## Ti4Mn3Rh in P4/mmm, -3% uniaxial strain along [110]
r2SCAN results
strain energy: 7.640 meV/atom
uniaxial stress (+ tensile, − compressive): -5.778 GPa

## Sr3V2O8 in R-3m, +0.75% uniaxial strain along [1-100]
MACE-MPA-0 (machine-learned potential) results
strain energy: 0.178 meV/atom
uniaxial stress (+ tensile, − compressive): 0.520 GPa

## CdLaAu2Zn2 in P-3m1, +1.5% uniaxial strain along [11-20]
SevenNet-0 (machine-learned potential) results
strain energy: 0.772 meV/atom
uniaxial stress (+ tensile, − compressive): 0.781 GPa

## Al3BAs3Sb in Amm2, #38, -3% uniaxial strain along [001]
r2SCAN results
strain energy: 5.808 meV/atom
uniaxial stress (+ tensile, − compressive): -2.735 GPa

## SrCaY4O8 in Amm2, #38, -1.2% biaxial strain in the (001) plane
PBEsol results
strain energy: 3.302 meV/atom
average in-plane normal stress (+ tensile, − compressive): -2.938 GPa

## Sc2AsTe in R-3m, +3% uniaxial strain along [11-20], other dimensions held
CHGNet 0.3.0 (machine-learned potential) results
strain energy: 4.182 meV/atom
uniaxial stress (+ tensile, − compressive): 1.989 GPa

## MgCdZn2S4 in R3m, -1.5% biaxial strain in the (0001) plane
PET-OMAD-S (machine-learned potential) results
strain energy: 3.448 meV/atom
average in-plane normal stress (+ tensile, − compressive): -1.769 GPa

## Si2CP4 in Aea2, #41, +3.6% shear strain between [010] and [100]
PET-MAD-S 1.6 (machine-learned potential) results
strain energy: -0.010 meV/atom
τ: 0.037 GPa

## KBe2BO3F2 in R-3c, #167, +2.25% shear strain between [11-20] and [0001]
MACE-MPA-0 (machine-learned potential) results
strain energy: 0.312 meV/atom
τ: 0.350 GPa

## SnSb2O6 in C2/c, #15, -0.8% biaxial strain in the (001) plane
r2SCAN results
strain energy: 1.424 meV/atom
average in-plane normal stress (+ tensile, − compressive): -1.964 GPa

## Sr4Te3 in R-3m, #166, -0.8% uniaxial strain along [1-100]
LDA results
strain energy: 0.193 meV/atom
uniaxial stress (+ tensile, − compressive): -0.215 GPa

## Pb3Sn3S4Se2 in P3m1, #156, -3% uniaxial strain along [11-20], other dimensions held
PBEsol results
strain energy: 7.421 meV/atom
uniaxial stress (+ tensile, − compressive): -3.194 GPa